NiRh2In3 (P-3m1) | DFT (r2SCAN) | Im ε_inter at ħω = 0.5 eV 66 | Im ε_inter at ħω = 0.75 eV 21 | Im ε_inter at ħω = 1 eV 14 | Im ε_inter at ħω = 1.25 eV 12 | Im ε_inter at ħω = 1.5 eV 13 | Im ε_inter at ħω = 2 eV 12
Au3Bi2Sb2 (C2/m) | r²SCAN+rVV10 | Im ε_inter at ħω = 3 eV 12 | Im ε_inter at ħω = 5 eV 5.2
Ga2Ag7 (P-31m) | DFT (r2SCAN) | Im ε_inter at ħω = 0.5 eV 78 | Im ε_inter at ħω = 0.75 eV 46 | Im ε_inter at ħω = 1 eV 32 | Im ε_inter at ħω = 1.25 eV 28 | Im ε_inter at ħω = 1.5 eV 26 | Im ε_inter at ħω = 2 eV 11
GaIn2La (P4/mmm) | DFT (r2SCAN) | Im ε_inter at ħω = 3 eV 6.4 | Im ε_inter at ħω = 5 eV 8.1
Pt3Pd2B2 (C2/m) | DFT (r2SCAN) | Im ε_inter at ħω = 3 eV 11 | Im ε_inter at ħω = 5 eV 6.8
ZnCa2Sr (P4mm) | DFT (r2SCAN) | Im ε_inter at ħω = 0.5 eV 62 | Im ε_inter at ħω = 0.75 eV 28 | Im ε_inter at ħω = 1 eV 28 | Im ε_inter at ħω = 1.25 eV 20 | Im ε_inter at ħω = 1.5 eV 11 | Im ε_inter at ħω = 2 eV 4.3
IrRuNiV (Pmmm) | DFT (r2SCAN) | Im ε_inter at ħω = 0.5 eV 40 | Im ε_inter at ħω = 0.75 eV 62 | Im ε_inter at ħω = 1 eV 75 | Im ε_inter at ħω = 1.25 eV 69 | Im ε_inter at ħω = 1.5 eV 68 | Im ε_inter at ħω = 2 eV 55
Zr5Ir3 (P63/mcm) | DFT (r2SCAN) | Im ε_inter at ħω = 0.5 eV 80 | Im ε_inter at ħω = 0.75 eV 45 | Im ε_inter at ħω = 1 eV 42 | Im ε_inter at ħω = 1.25 eV 39 | Im ε_inter at ħω = 1.5 eV 33 | Im ε_inter at ħω = 2 eV 26
Ca3Pt4In7 (C2/m) | DFT (r2SCAN) | Im ε_inter at ħω = 0.5 eV 97 | Im ε_inter at ħω = 0.75 eV 71 | Im ε_inter at ħω = 1 eV 44 | Im ε_inter at ħω = 1.25 eV 35 | Im ε_inter at ħω = 1.5 eV 29 | Im ε_inter at ħω = 2 eV 16
Ti5N3H2 (R-3m) | DFT (r2SCAN) | Im ε_inter at ħω = 3 eV 9.8 | Im ε_inter at ħω = 5 eV 4.8
Ga3CoZr2 (P63/mmc) | DFT (r2SCAN) | Im ε_inter at ħω = 0.5 eV 36 | Im ε_inter at ħω = 0.75 eV 44 | Im ε_inter at ħω = 1 eV 45 | Im ε_inter at ħω = 1.25 eV 33 | Im ε_inter at ħω = 1.5 eV 23 | Im ε_inter at ħω = 2 eV 19
AlYGe (Cmcm) | DFT (r2SCAN) | Im ε_inter at ħω = 3 eV 18 | Im ε_inter at ħω = 5 eV 9.6
CoCrNb (Imma) | DFT (r2SCAN) | Im ε_inter at ħω = 0.5 eV 78 | Im ε_inter at ħω = 0.75 eV 65 | Im ε_inter at ħω = 1 eV 53 | Im ε_inter at ħω = 1.25 eV 42 | Im ε_inter at ħω = 1.5 eV 38 | Im ε_inter at ħω = 2 eV 36
ZnNiSi (Pnma) | DFT (r2SCAN) | Im ε_inter at ħω = 0.5 eV 40 | Im ε_inter at ħω = 0.75 eV 63 | Im ε_inter at ħω = 1 eV 47 | Im ε_inter at ħω = 1.25 eV 32 | Im ε_inter at ħω = 1.5 eV 24 | Im ε_inter at ħω = 2 eV 22
Sn4Pd2Rh2La3 (Immm) | DFT (r2SCAN) | Im ε_inter at ħω = 0.5 eV 47 | Im ε_inter at ħω = 0.75 eV 48 | Im ε_inter at ħω = 1 eV 33 | Im ε_inter at ħω = 1.25 eV 19 | Im ε_inter at ħω = 1.5 eV 16 | Im ε_inter at ħω = 2 eV 13
AlGa2Sc2 (P4/mbm) | DFT (r2SCAN) | Im ε_inter at ħω = 0.5 eV 41 | Im ε_inter at ħω = 0.75 eV 39 | Im ε_inter at ħω = 1 eV 38 | Im ε_inter at ħω = 1.25 eV 26 | Im ε_inter at ħω = 1.5 eV 21 | Im ε_inter at ħω = 2 eV 18
SnAuPdSc (F-43m) | DFT (r2SCAN) | Im ε_inter at ħω = 3 eV 8.8 | Im ε_inter at ħω = 5 eV 12
MgTi5N6 (C2/m) | DFT (r2SCAN) | Im ε_inter at ħω = 3 eV 2.9 | Im ε_inter at ħω = 5 eV 8.6
RhInSr2O6 (Fm-3m) | DFT (r2SCAN) | Im ε_inter at ħω = 0.5 eV 1.5 | Im ε_inter at ħω = 0.75 eV 0.19 | Im ε_inter at ħω = 1 eV 0.39 | Im ε_inter at ħω = 1.25 eV 2.8 | Im ε_inter at ħω = 1.5 eV 3.8 | Im ε_inter at ħω = 2 eV 2.4
YSb2 (Pnma) | r²SCAN+rVV10 | Im ε_inter at ħω = 0.5 eV 37 | Im ε_inter at ħω = 0.75 eV 23 | Im ε_inter at ħω = 1 eV 19 | Im ε_inter at ħω = 1.25 eV 17 | Im ε_inter at ħω = 1.5 eV 20 | Im ε_inter at ħω = 2 eV 21
AlPdNiZr (P-3m1) | DFT (r2SCAN) | Im ε_inter at ħω = 0.5 eV 44 | Im ε_inter at ħω = 0.75 eV 34 | Im ε_inter at ħω = 1 eV 28 | Im ε_inter at ħω = 1.25 eV 18 | Im ε_inter at ħω = 1.5 eV 16 | Im ε_inter at ħω = 2 eV 12
Cu5RuY6 (Cmmm) | DFT (r2SCAN) | Im ε_inter at ħω = 0.5 eV 73 | Im ε_inter at ħω = 0.75 eV 32 | Im ε_inter at ħω = 1 eV 22 | Im ε_inter at ħω = 1.25 eV 13 | Im ε_inter at ħω = 1.5 eV 9.2 | Im ε_inter at ħω = 2 eV 10
Zn4Y (I4/mmm) | DFT (r2SCAN) | Im ε_inter at ħω = 3 eV 11 | Im ε_inter at ħω = 5 eV 7.8
PtScSi3 (P2/m) | DFT (r2SCAN) | Im ε_inter at ħω = 3 eV 17 | Im ε_inter at ħω = 5 eV 11